Computed values

Compound  Space group  System  Theory  Remark  Ionization potential [eV]  experiment
CaMg(AsO4)F  C2/c  (110) surface, ending in O over CaAsO, from the bulk band edges  r2SCAN meta-GGA  -  7.80  -
Sr6Sc2Al4O15  #5  (100) face, Sr termination above O, from the bulk band edges  r2SCAN meta-GGA  -  2.75  -
InAsO4·H2O  #2  (001) face, O termination above O and InH, from the bulk band edges  HSE06 hybrid DFT  -  8.71  -
gamma0-lithium zinc silicate  -  (10-2) face, Li termination above O, from the bulk band edges  HSE06 hybrid DFT  -  7.01  -
Ca3SiO  #74  (011) face, a half-occupied layer of O termination above 2 Ca, from the bulk band edges  r2SCAN meta-GGA  -  3.15  -
Na3NiH5  #63  (111) face, Na termination above Na, from the bulk band edges  HSE06 hybrid DFT  -  2.76  -
α-AgSbS2  C2/c  (31-2) surface, ending in 3 S over S, from the bulk band edges  HSE06 hybrid DFT  -  5.97  -
Pr2Ta2O7Cl2  C2/m  (100) surface, ending in Cl (out of OCl) over Pr, O (out of OCl) and O, from the bulk band edges  HSE06 hybrid DFT  4f levels left out  8.83  -
Sr2GaSbO6  #225  (100) face, Sr2O2 termination above GaSbO4, from the bulk band edges  r2SCAN meta-GGA  -  4.32  -
quartz-type BAsO4  P3121  (10-12) surface, ending in O over O and BAsO4, from the bulk band edges  r2SCAN meta-GGA  -  10.33  -
MoO(PO4)  #85  (001) face, O termination above Mo and 4 O, from the bulk band edges  r2SCAN+U+rVV10  -  7.31  -
Zn2SnSiAs4  I-4  (110) surface, ending in As over ZnSi, from the bulk band edges  r2SCAN meta-GGA  -  5.28  -
ruarsite (RuAsS)  P21/c  (001) surface, ending in As over S, from the bulk band edges  HSE06 hybrid DFT  -  5.76  -
Aurivillius-phase SrBi2Ta2O9  Cmc21  (110) surface, ending in O over BiO and TaO, from the bulk band edges  r2SCAN meta-GGA  -  6.87  -
Ti2Ru3As2  #160  (10-11) face, Ti termination above Ru, As, Ru, Ti and Ru, from the bulk band edges  HSE06 hybrid DFT  -  3.25  -
Ag2SiS3  #14  (100) face, Ag termination above S, from the bulk band edges  HSE06 hybrid DFT  -  6.13  -
Cs2Li3GaO4  #72  (011) face, Li termination above O, from the bulk band edges  r2SCAN meta-GGA  -  3.53  -
BiN2F3  #11  (001) face, N termination above N, from the bulk band edges  HSE06 hybrid DFT  -  8.49  -
MnHfO3  #148  (0001) face, Mn termination above 3 O, from the bulk band edges  HSE06 hybrid DFT  -  5.46  -
stannite Cu2HgSiTe4  -  (110) face, Te termination above 2 Cu, from the bulk band edges  HSE06 hybrid DFT  -  5.64  -
silver tetrachloroaurate  #15  (100) face, Cl termination above Cl and AgAu, from the bulk band edges  HSE06 hybrid DFT  -  7.66  -
potassium sulfamate  #57  (011) face, H termination above N, H (out of HO), O (out of HO), O, S, O and 2 K, from the bulk band edges  r2SCAN meta-GGA  -  6.34  -
silica  #12  (001) face, a half-occupied layer of O termination above 2 Si, from the bulk band edges  HSE06 hybrid DFT  -  10.60  SiO2 (amorphous): ionisation energy 9.4 eV
indium fluoride  #167  (0001) face, a half-occupied layer of F termination above In, from the bulk band edges  HSE06 hybrid DFT  -  12.86  -
Ni3O4  Cmmm  (111) surface, ending in O over O and 2 Ni, from the bulk band edges  r2SCAN+U  -  7.00  -
Cu2Ga2SeS3  C2  (001) surface, ending in S over Ga, from the bulk band edges  HSE06 hybrid DFT  -  6.01  -
Y3VO7  #20  (011) face, O termination above O, O and 3 O, from the bulk band edges  r2SCAN meta-GGA  -  6.41  -
K2HgCl4·H2O  #55  (010) face, KCl2 termination above K, from the bulk band edges  r2SCAN meta-GGA  -  6.16  -
MgIn2N2  #166  (10-11) face, In termination above N, from the bulk band edges  r2SCAN meta-GGA  -  4.44  -
hexagonal YGaO3  #185  (11-20) face, O termination above Ga3O5, from the bulk band edges  r2SCAN meta-GGA  -  6.41  -
Ba6ZrS8  #225  (100) face, Ba2ZrS4 termination above S, from the bulk band edges  HSE06 hybrid DFT  -  5.32  -
Ba2SrMoO6  #12  (31-1) face, O termination above O and O, from the bulk band edges  r2SCAN meta-GGA  -  5.71  -